* C2CoY in #9: DFT (PBE) magnetic moment 0.00 μ_B/atom
* K2Mn3S4 in #21: DFT (PBEsol) volume per atom 20.9 A^3/atom
* Cs4In2Li2Pb7 in #5: r²SCAN with spin-orbit coupling r2SCAN spin splitting at the valence band maximum 77 meV, r2SCAN spin splitting at the conduction band minimum 45 meV, Rashba coupling strength α_R at the bottom of the conduction band in r2SCAN 0.63 eV Å, fraction of the CBM spin texture along a single axis (r2SCAN) 90 %, overall proportion of CBM spin polarization along one axis from r2SCAN 55 %
* MnCO3·H2O in #14: r²SCAN+U+rVV10 volume per atom 8.9 A^3/atom
* Mo2NZn in #164: r2SCAN meta-GGA volume per atom 12.6 A^3/atom
* Cr3Si-type trimolybdenum silicide: DFT (PBE) formation energy -0.32 eV/atom; vs measured: formation enthalpy -116.5 kJ/mol (cubic)
* Fe2GeNi3O8 in #160: r²SCAN+U volume per atom 10.2 A^3/atom
* Co4SnTi2Zr in #139: r2SCAN meta-GGA formation energy -0.39 eV/atom
* KMgAlP2 in I-4m2: LAK formation energy -0.76 eV/atom
* CrF3Na4O2 in #11: r²SCAN+rVV10 formation energy -2.65 eV/atom
* 1T-lithium titanium disulfide in #164: r2SCAN meta-GGA formation energy -1.63 eV/atom
* AgBr3Hg in #9: r2SCAN meta-GGA volume per atom 31.7 A^3/atom